First-principles data

Within PBEsol on r2SCAN+rVV10 geometries, a Pca2_1 ZrO2 (100) slab in vacuum (6 cation layers) (polarization axis c, lattice free to relax in plane, areas based on the as-cleaved geometry, adsorbate-free) (remark: not checked against measurements) is found to have a bulk energy difference ΔE, parent phase minus monoclinic (P21/c) phase of 52.3 meV per cation.

a T-phase (P42/nmc) HfO2 (112) film with 8 layers of metal ions and vacuum on both sides (H2O adsorbed on both surfaces at 1 per 36 Å² each, indexed to lattice parameters 3.6, 3.6 and 5.2 Å) was studied in r2SCAN+rVV10 (remark: not checked against measurements), where its bulk energy difference ΔE, parent phase minus monoclinic (P21/c) phase equals 127.8 meV per cation.

a T-phase (P42/nmc) Hf0.5Zr0.5O2 (112) film with 8 layers of metal ions and vacuum on both sides (indices for lattice parameters 3.6, 3.6 and 5.2 Å, cation planes alternately Hf and Zr, 1×2 slab, pristine surfaces) was studied in LDA on r2SCAN+rVV10 geometries (remark: not checked against measurements), where its bulk energy difference ΔE, parent phase minus monoclinic (P21/c) phase equals 84.7 meV per cation.